Calculated properties

[r2SCAN on r2SCAN+rVV10 geometries] hydroxylated m-ZrO2(-111) at a bridging OH coverage of 4.5 nm⁻², surface O atom (bonded to H and Zr, and to Al of the adsorbate; 0.8 Å above the adsorbate-free surface's top heavy atom) beside intact adsorbed AlCl3, 0.75 nm⁻² coverage (remark: a bond of the surface opens): ground-state q_Bader(O) = -1.42 e, atoms-in-molecules (AIM) charge on O with the core vacancy present and its charge counted = -1.02 e
[r2SCAN meta-GGA] α-Al2O3 (space group R-3c), C on Al's site next to Y on Al's site, charge +1: Bader charge of one O atom 4.1 Å from the defect center = -1.67 e, Bader charge of one Al atom 4.2 Å from the defect center = 2.50 e, Bader charge of one Al atom 4.4 Å from the defect center = 2.51 e